| Crystal | System | Method | Remark | Adsorbate net charge from Bader charge analysis [e] | Work-function difference between the surface with and without the adsorbate [eV] | Largest harmonic frequency of the adsorbed species [cm^-1] |
|---|---|---|---|---|---|---|
| Sc(N(CH3)2)3 adsorbed on Al/Sc-terminated Al3Sc(111) precovered with 3.4 N(CH3)2 per nm² | simulation cell of 2.03 nm² in the surface plane | rev-vdW-DF2 | the layer rearranges into a higher form than its reference, and a lower one may exist; an adsorbed state may be short-lived | -0.40 | 0.06 | 3038 |